Ba₃Sn₃Bi₄ (#11) | DFT (r2SCAN) | D_calc 7.03 g/cc | energy relative to competing phases 52 meV per atom | E_coh per atom 3.14 eV per atom | D(E_F) 0.34 per eV per atom
ScTi₃N₅ (#8) | DFT (r2SCAN) | D_calc 4.18 g/cc | energy relative to competing phases 79 meV per atom | E_coh per atom 6.40 eV per atom
SrSn₂ (#166) | DFT (PBEsol) | D_calc 5.50 g/cc | energy relative to competing phases 22 meV per atom | D(E_F) 0.11 per eV per atom
WO₃(N₂O₄) (#4) | r2SCAN+rVV10 | D_calc 4.11 g/cc | energy relative to competing phases 28 meV per atom | E_coh per atom 4.84 eV per atom
InW₂N₅ (#63) | DFT (r2SCAN) | D_calc 8.89 g/cc | energy relative to competing phases 178 meV per atom | E_coh per atom 5.49 eV per atom
Co₇Zn (#225) | DFT (r2SCAN) | D_calc 8.90 g/cc | energy relative to competing phases 69 meV per atom | E_coh per atom 4.27 eV per atom | D(E_F) 0.90 per eV per atom
Ge₂IrO₆ (#31) | DFT (r2SCAN) | D_calc 8.16 g/cc | energy relative to competing phases 51 meV per atom | E_coh per atom 5.02 eV per atom | D(E_F) 0.10 per eV per atom
Li4Tl2BiSb (P63/mmc) | r2SCAN+rVV10 | D_calc 7.18 g/cc | energy relative to competing phases 56 meV per atom | E_coh per atom 2.49 eV per atom | D(E_F) 0.01 per eV per atom
tin(II) chloride phosphate (Sn₂(PO₄)Cl) (#4) | r2SCAN+rVV10 | D_calc 4.26 g/cc | energy relative to competing phases 6 meV per atom | E_coh per atom 4.78 eV per atom
CaFeRuO₄ (#186) | r2SCAN+U | D_calc 5.34 g/cc | energy relative to competing phases 188 meV per atom
YMgFe₂ (#129) | DFT (r2SCAN) | D_calc 4.77 g/cc | energy relative to competing phases 83 meV per atom | E_coh per atom 3.76 eV per atom | D(E_F) 0.56 per eV per atom
Ta₇C (#12) | DFT (r2SCAN) | D_calc 15.90 g/cc | energy relative to competing phases 91 meV per atom | E_coh per atom 8.09 eV per atom | D(E_F) 0.73 per eV per atom
Bi₂GaSnTe₆ (#164) | r2SCAN+rVV10 | D_calc 6.76 g/cc | energy relative to competing phases 40 meV per atom | E_coh per atom 2.92 eV per atom | D(E_F) 0.04 per eV per atom
Tl5PbSi3 (I4/mmm) | DFT (r2SCAN) | D_calc 9.23 g/cc | energy relative to competing phases 269 meV per atom | E_coh per atom 2.76 eV per atom | D(E_F) 0.46 per eV per atom
Cu₃ZnFe₈O₁₆ (#1) | r2SCAN+U | D_calc 5.36 g/cc | energy relative to competing phases 24 meV per atom
chloryl fluoride (ClO₂F) (#19) | DFT (r2SCAN) | D_calc 2.20 g/cc | energy relative to competing phases -1 meV per atom | E_coh per atom 2.22 eV per atom